Simulation summary

DD-r2SCAN predicts that a Tc(Zr) center in monoclinic ZrO2 (μ_tot(q = +2) = 1 μB, μ_tot(q = +1) = 2 μB) (remark: the host also self-traps holes; such barriers missed their lab check, and real ones can be far lower) has a classical hole capture barrier at charge +1 from the configuration coordinate diagram of 0.06 eV and a ΔE_b for h⁺ capture (Marcus), initial charge state +1 of 0.04 eV.
DD-r2SCAN predicts that Ni on Hf's site in HfSiO4 (I41/amd) (net spin 2 μB at charge -2 and 1 μB at charge -3) (remark: the carrier changes its orbital on the way; such barriers missed their lab check, and real ones can be far lower) has a classical thermal barrier for electron capture from the 1D configuration-coordinate model, starting charge state -2 of 0.05 eV and a ΔE_b for e⁻ capture (Marcus), initial charge state -2 of 0.04 eV.
DFT (r2SCAN) gives a S(O) center in beta-Ga2O3 (C2/m) (O site with Ga coordination number 3 and average bond distance 1.91 Å, supercell moment 0 μB for charge +4, 1 μB for charge +3, metastable atomic arrangement for charge +4) (remark: it has rearranged away from the named sites; the same atoms are lower as another defect; one charge is never the lowest (negative U); the carrier changes its orbital on the way; the host also self-traps holes; from an extrapolated curve; such barriers missed their lab check, and real ones can be far lower) a classical hole capture barrier at charge +3 from the configuration coordinate diagram of 0.66 eV and a ΔE_b for h⁺ capture (Marcus), initial charge state +3 of 0.51 eV.
DFT (r2SCAN) gives S on Si's site next to Se on Si's site in diamond cubic Si (Fd-3m) (net spin 1 μB at charge +1 and 0 μB at charge 0) (remark: depends on the cell's size; from an extrapolated curve; such barriers missed their lab check, and real ones can be far lower) a classical thermal barrier for electron capture from the 1D configuration-coordinate model, starting charge state +1 of 0.26 eV.
hybrid DFT (HSE06) predicts that a V(O) center in rhombohedral perovskite AlLaO3 (μ_tot(q = +2) = 0 μB, μ_tot(q = +1) = 1 μB) (remark: such barriers missed their lab check, and real ones can be far lower) has a classical thermal barrier for electron capture from the 1D configuration-coordinate model, starting charge state +2 of 0.10 eV, a ΔE_b for e⁻ capture (Marcus), initial charge state +2 of 0.10 eV, a classical hole capture barrier at charge +1 from the configuration coordinate diagram of 1.35 eV and a ΔE_b for h⁺ capture (Marcus), initial charge state +1 of 1.09 eV.
DD-r2SCAN gives a Pt(i) center in α-Al2O3 (R-3c) (spin-polarized, total moment 1 μB at charge state -1 and 0 μB at charge state -2, not the lowest-energy structure but a metastable one at charge state -1) (remark: one charge is never the lowest (negative U); one vibration describes it poorly; such barriers missed their lab check, and real ones can be far lower) a classical thermal barrier for electron capture from the 1D configuration-coordinate model, starting charge state -1 of 1.03 eV, a ΔE_b for e⁻ capture (Marcus), initial charge state -1 of 0.62 eV and a ΔE_b for h⁺ capture (Marcus), initial charge state -2 of 1.16 eV.
HISS gives a Sn(Y) center in C-type Y2O3 (yttrium site having 6 oxygen neighbours, mean distance 2.28 Å, excess of spin-up over spin-down worth 0 μB at charge +1 and 1 μB at charge 0) (remark: one charge is never the lowest (negative U); the host also self-traps holes; such barriers missed their lab check, and real ones can be far lower) a classical hole capture barrier at charge 0 from the configuration coordinate diagram of 2.00 eV.
hybrid DFT (HSE06) predicts that a Pt(Ti) center in rutile (TiO2) (μ_tot(q = 0) = 0 μB, μ_tot(q = -1) = 1 μB) (remark: depends on the cell's size; the host also self-traps holes; such barriers missed their lab check, and real ones can be far lower) has a classical hole capture barrier at charge -1 from the configuration coordinate diagram of 1.12 eV.
HISS gives a N(i) center in AlN (μ_tot(q = -2) = 1 μB, μ_tot(q = -3) = 0 μB) (remark: one charge is never the lowest (negative U); such barriers missed their lab check, and real ones can be far lower) a classical thermal barrier for electron capture from the 1D configuration-coordinate model, starting charge state -2 of 0.00 eV, a ΔE_b for e⁻ capture (Marcus), initial charge state -2 of 0.01 eV and a ΔE_b for h⁺ capture (Marcus), initial charge state -3 of 1.18 eV.
hybrid DFT (HSE06) predicts that a Rh(Ge) center in rutile GeO2 (μ_tot(q = 0) = 1 μB, μ_tot(q = -1) = 0 μB) (remark: such barriers missed their lab check, and real ones can be far lower) has a classical thermal barrier for electron capture from the 1D configuration-coordinate model, starting charge state 0 of 0.41 eV, a ΔE_b for e⁻ capture (Marcus), initial charge state 0 of 0.42 eV, a classical hole capture barrier at charge -1 from the configuration coordinate diagram of 0.51 eV and a ΔE_b for h⁺ capture (Marcus), initial charge state -1 of 0.48 eV.
DD-r2SCAN gives a Cu(Cd) center in CdTe (μ_tot(q = 0) = 1 μB, μ_tot(q = -1) = 0 μB) (remark: such barriers missed their lab check, and real ones can be far lower) a classical thermal barrier for electron capture from the 1D configuration-coordinate model, starting charge state 0 of 2.14 eV and a ΔE_b for h⁺ capture (Marcus), initial charge state -1 of 0.16 eV.
hybrid DFT (HSE06) predicts that a Re(In) center in c-In2O3 (indium site having 6 oxygen neighbours, mean distance 2.19 Å, excess of spin-up over spin-down worth 1 μB at charge +3 and 2 μB at charge +2) (remark: the host also self-traps holes; from an extrapolated curve; such barriers missed their lab check, and real ones can be far lower) has a classical hole capture barrier at charge +2 from the configuration coordinate diagram of 0.10 eV.
hybrid DFT (HSE06) predicts that H(i)-Y(Zr) in ordered Hf0.5Zr0.5O2 (Pc) (μ_tot(q = 0) = 0 μB, μ_tot(q = -1) = 1 μB) (remark: one charge is never the lowest (negative U); from an extrapolated curve; such barriers missed their lab check, and real ones can be far lower) has a classical thermal barrier for electron capture from the 1D configuration-coordinate model, starting charge state 0 of 0.16 eV and a ΔE_b for e⁻ capture (Marcus), initial charge state 0 of 0.18 eV.
DFT (r2SCAN) gives V(O)-C(O) in baddeleyite-type HfO2 (4-fold Hf-coordinated O site (mean distance 2.20 Å) and 3-fold Hf-coordinated O site (mean distance 2.08 Å), total magnetic moment 1 μB for q = -1 and 0 μB for q = -2, metastable configuration for q = -2) (remark: such barriers missed their lab check, and real ones can be far lower) a classical thermal barrier for electron capture from the 1D configuration-coordinate model, starting charge state -1 of 0.07 eV and a ΔE_b for e⁻ capture (Marcus), initial charge state -1 of 0.07 eV.
HISS predicts that Ti on Sn's site in rutile SnO2 (P42/mnm) (net spin 1 μB at charge +1 and 0 μB at charge 0) (remark: such barriers missed their lab check, and real ones can be far lower) has a classical thermal barrier for electron capture from the 1D configuration-coordinate model, starting charge state +1 of 0.56 eV.
HISS predicts that Cr on Zn's site in zinc-blende ZnS (F-43m) (net spin 4 μB at charge 0 and 5 μB at charge -1) (remark: such barriers missed their lab check, and real ones can be far lower) has a classical thermal barrier for electron capture from the 1D configuration-coordinate model, starting charge state 0 of 0.24 eV and a ΔE_b for e⁻ capture (Marcus), initial charge state 0 of 0.25 eV.
DD-r2SCAN gives H(i)-Al(Si) in 4H-SiC (at the k site of Si, total magnetic moment 1 μ_B for q = -1 and 0 μ_B for q = -2) (remark: one charge is never the lowest (negative U); the pair isn't bound at some charges; such barriers missed their lab check, and real ones can be far lower) a classical thermal barrier for electron capture from the 1D configuration-coordinate model, starting charge state -1 of 0.26 eV, a ΔE_b for e⁻ capture (Marcus), initial charge state -1 of 0.32 eV and a ΔE_b for h⁺ capture (Marcus), initial charge state -2 of 0.32 eV.
DD-r2SCAN gives F(i)-Hf(In) in ZnGaInO4 (P2/m) (with an ordered cation distribution, In sublattice site surrounded by 6 O at 2.19 Å on average, net spin moment 1 μB when the charge is +1 and 0 μB when it is 0, in a metastable geometry when it is 0) (remark: such barriers missed their lab check, and real ones can be far lower) a classical thermal barrier for electron capture from the 1D configuration-coordinate model, starting charge state +1 of 0.02 eV, a ΔE_b for e⁻ capture (Marcus), initial charge state +1 of 0.03 eV and a ΔE_b for h⁺ capture (Marcus), initial charge state 0 of 0.01 eV.
hybrid DFT (HSE06) predicts that V(Ga)-Ge(Ga) in GaN (μ_tot(q = 0) = 2 μB, μ_tot(q = -1) = 1 μB) (remark: from an extrapolated curve; such barriers missed their lab check, and real ones can be far lower) has a classical thermal barrier for electron capture from the 1D configuration-coordinate model, starting charge state 0 of 0.72 eV.
HISS gives H(i)-Al(Si) in beta-Si3N4 (μ_tot(q = -1) = 1 μB, μ_tot(q = -2) = 0 μB) (remark: one charge is never the lowest (negative U); it has rearranged away from the named sites; the pair isn't bound at some charges; one vibration describes it poorly; such barriers missed their lab check, and real ones can be far lower) a classical thermal barrier for electron capture from the 1D configuration-coordinate model, starting charge state -1 of 0.83 eV, a ΔE_b for e⁻ capture (Marcus), initial charge state -1 of 0.07 eV, a classical hole capture barrier at charge -2 from the configuration coordinate diagram of 0.96 eV and a ΔE_b for h⁺ capture (Marcus), initial charge state -2 of 0.36 eV.
DFT (r2SCAN) predicts that V(As)-Te(As) in GaAs (μ_tot(q = +2) = 0 μB, μ_tot(q = +1) = 1 μB) (remark: one charge is never the lowest (negative U); one vibration describes it poorly; from an extrapolated curve; such barriers missed their lab check, and real ones can be far lower) has a classical thermal barrier for electron capture from the 1D configuration-coordinate model, starting charge state +2 of 0.02 eV.
DFT (r2SCAN) gives F(i)-N(O) in α-quartz SiO2 (μ_tot(q = +1) = 1 μB, μ_tot(q = 0) = 0 μB) (remark: from an extrapolated curve; such barriers missed their lab check, and real ones can be far lower) a classical hole capture barrier at charge 0 from the configuration coordinate diagram of 0.02 eV and a ΔE_b for h⁺ capture (Marcus), initial charge state 0 of 0.03 eV.
DD-r2SCAN gives a N(B) center in c-BN (μ_tot(q = +1) = 1 μB, μ_tot(q = 0) = 0 μB) (remark: from an extrapolated curve; such barriers missed their lab check, and real ones can be far lower) a classical thermal barrier for electron capture from the 1D configuration-coordinate model, starting charge state +1 of 2.35 eV.
hybrid DFT (HSE06) gives a Cr(Al) center in AlAs (μ_tot(q = 0) = 3 μB, μ_tot(q = -1) = 4 μB) (remark: from an extrapolated curve; such barriers missed their lab check, and real ones can be far lower) a classical thermal barrier for electron capture from the 1D configuration-coordinate model, starting charge state 0 of 1.17 eV and a classical hole capture barrier at charge -1 from the configuration coordinate diagram of 0.86 eV.
DFT (r2SCAN) predicts that Au on Zn's site in zinc-blende ZnSe (F-43m) (net spin 1 μB at charge 0 and 0 μB at charge -1) (remark: such barriers missed their lab check, and real ones can be far lower) has a classical thermal barrier for electron capture from the 1D configuration-coordinate model, starting charge state 0 of 1.69 eV, a ΔE_b for e⁻ capture (Marcus), initial charge state 0 of 2.17 eV and a ΔE_b for h⁺ capture (Marcus), initial charge state -1 of 0.18 eV.